{"compound": "BeGa2O4", "space_group": "Pnma", "system": "temperature: 300", "method": "r2SCAN meta-GGA", "r2SCAN Boltzmann-transport lattice thermal conductivity κ_l along the best-conducting direction at 300 K [W m⁻¹ K⁻¹]": 36.06, "average lattice thermal conductivity κ_L at 300 K without isotope scattering (Boltzmann transport equation, r2SCAN) [W m⁻¹ K⁻¹]": 27.70, "four-phonon contribution to the total scattering rate of heat-carrying phonons at 300 K (BTE, r2SCAN) [%]": 3.5, "MFP below which phonons contribute 50% of κ_lat at 300 K (r²SCAN, BTE) [nm]": 127.4, "κ_lat along the a axis at 300 K from the phonon Boltzmann equation in r2SCAN [W m⁻¹ K⁻¹]": 18.26, "b-axis lattice thermal conductivity at 300 K from the Boltzmann transport equation with r2SCAN [W m⁻¹ K⁻¹]": 36.06}
{"compound": "CaTi(BO3)2", "space_group": "R-3", "system": "temperature: 300", "method": "r2SCAN meta-GGA", "lattice thermal conductivity along the c axis at 300 K (BTE, r2SCAN) [W m⁻¹ K⁻¹]": 6.37}
{"compound": "Th3RuAsO4Te", "space_group": "P4/nmm", "system": "nonmagnetic calculation", "method": "r2SCAN meta-GGA", "enthalpy of formation [eV/atom]": -2.96}
{"compound": "Cd3Ga2As2Se2S", "space_group": "Imm2", "method": "DD-r²SCANH with spin-orbit coupling", "DD-r2SCANH minimum direct gap minus fundamental gap [eV]": 0.00}
{"compound": "Gd2CuTiO6", "space_group": "P21/c", "method": "r²SCAN+U, with HSE06's ε∞", "ω_max(Γ) with LO–TO splitting [cm⁻¹]": 747, "largest principal refractive index": 2.25}
{"compound": "Cs2Cr2Te3", "space_group": "P-1", "system": "(001) surface plane", "method": "r2SCAN meta-GGA", "ionization potential (IP) [eV]": 2.55}
{"compound": "Ba2LuTaS6", "space_group": "P2_1/c", "method": "HSE06 hybrid DFT", "net magnetization [Bohr magnetons per atom]": 0.00}
{"compound": "Sc2Si4O11", "space_group": "C2", "method": "r2SCAN meta-GGA", "low-frequency dielectric constant": 8.5}
{"compound": "TiW3", "space_group": "R-3m", "system": "(11-26) surface plane", "method": "r2SCAN meta-GGA", "surface energy per unit area [J/m2]": 3.42}
{"compound": "NaAl4Mo3Re4O27", "space_group": "Pmc2_1", "system": "(010) surface plane", "method": "r2SCAN meta-GGA", "work function [eV]": 5.99}
{"compound": "Mn3NbO8", "space_group": "P1", "system": "start: r²SCAN", "method": "DFT (r²SCAN)", "starting DFT (r2SCAN) gap for G0W0 [eV]": 0.54}
{"compound": "ordered K0.5Na0.5SnCl3", "space_group": "R3", "system": "(2-1-16) surface plane", "method": "r²SCAN+rVV10", "surface energy per unit area [J/m2]": 0.21}
{"compound": "ordered Mg0.7Zn0.3F2", "space_group": "Pmn2_1", "method": "r2SCAN meta-GGA", "enthalpy of formation [eV/atom]": -3.46}
{"compound": "BO", "space_group": "Immm", "method": "r2SCAN meta-GGA", "remark": "with a line 85% as strong at 1349 cm⁻¹", "wavenumber of the most intense Raman band above 50 cm⁻¹ [cm⁻¹]": 139}
{"compound": "AlSiPN4", "space_group": "P2_1/m", "system": "(10-1) surface plane", "method": "r2SCAN meta-GGA", "ionization potential (IP) [eV]": 5.51}
{"compound": "Pt7I8Br6", "space_group": "Cmce", "method": "HSE06 hybrid DFT", "calculated min. direct gap [eV]": 0.58, "calculated E_gap with SO coupling [eV]": 0.54}
{"compound": "Sr7Pb2Be6Ti8O31", "space_group": "C2", "method": "r2SCAN meta-GGA", "G-modulus [GPa]": 86, "Young's modulus of elasticity [GPa]": 218}
{"compound": "Na2NiSnO4", "space_group": "P2/m", "method": "r²SCAN+U", "theoretical density [g/cm³]": 5.32, "energy relative to competing phases [meV atom⁻¹]": 9}
{"compound": "CsRb3Hf4Ge3O16", "space_group": "P1", "method": "r²SCANh", "volume [Å³/atom]": 20.8}
{"compound": "LaMgIO6", "space_group": "P-31c", "method": "HSE06 hybrid DFT", "calculated min. direct gap [eV]": 5.30, "calculated E_gap with SO coupling [eV]": 5.25, "theoretical density [g/cm³]": 5.29, "energy relative to competing phases [meV atom⁻¹]": -87}
{"compound": "La3In5O12", "space_group": "Ia-3d", "system": "wavelength: 213, thickness: 1200, diameter: 40, bias: 3, gap: HSE06, bands: semilocal, shift: 0.72", "method": "a photodiode's simulation (drift-diffusion from r²SCAN and HSE06, with an input set by hand)", "remark": "with an input set by hand", "photodiode 3 dB bandwidth [GHz]": 12.11, "quantum efficiency at a wavelength of 213 nm [%]": 100, "bandwidth-efficiency product [GHz]": 12.11, "saturation photocurrent density [A/cm²]": 1995.8}
{"compound": "ScSbO4", "space_group": "P2/c", "method": "r2SCAN meta-GGA", "net magnetization [Bohr magnetons per atom]": 0.00}
{"compound": "SrMo2O7", "space_group": "P21/c", "method": "r2SCAN meta-GGA", "G-modulus [GPa]": 17, "Young's modulus of elasticity [GPa]": 40}
{"compound": "ScZr4Os5", "space_group": "C2/m", "system": "(310) surface plane", "method": "r2SCAN meta-GGA", "surface energy per unit area [J/m2]": 2.79}
{"compound": "TlNbO2F2", "space_group": "Amm2", "method": "DD-RSH-CAM with spin-orbit coupling", "calculated DD-RSH-CAM minimum direct gap minus fundamental gap [eV]": 0.79}
{"compound": "CsCu3O2", "space_group": "P-3m1", "method": "HSE06 hybrid DFT", "calculated band-gap energy [eV]": 2.79}
{"compound": "Li5ErO4", "space_group": "P2/c", "method": "a learned potential, on a structure that the potential relaxed and DFT didn't", "mean atomic volume of the structure optimised with a machine-learned potential and not with DFT [Å³/atom]": 9.49, "ΔE_f with both energy and relaxation from an ML potential instead of DFT [eV/atom]": -2.524, "ΔE_MLIP vs. competing phases (MLIP-relaxed, not DFT-relaxed) [meV atom⁻¹]": 36}
{"compound": "Ra2BaCoO4(O2)", "space_group": "P-1", "method": "r²SCAN+U", "theoretical density [g/cm³]": 6.64, "energy relative to competing phases [meV atom⁻¹]": 50}
{"compound": "Sr4Ag2HgCd3V6O24", "space_group": "C2/c", "system": "(10-1) surface", "method": "r2SCAN meta-GGA", "remark": "may be polar", "surface energy per unit area [J/m2]": 0.88}
{"compound": "DyTa3S6", "space_group": "P6_322", "method": "r2SCAN meta-GGA", "volume [Å³/atom]": 20.0}
{"compound": "Y2Mo3O12", "space_group": "C2/c", "system": "temperature: 300", "method": "r2SCAN meta-GGA", "lattice thermal conductivity along the c axis at 300 K (BTE, r2SCAN) [W m⁻¹ K⁻¹]": 1.37}
{"compound": "TlBa6Ag3Te14", "space_group": "P6_3/mcm", "system": "(10-12) surface plane", "method": "r²SCAN+rVV10", "surface energy per unit area [J/m2]": 0.50}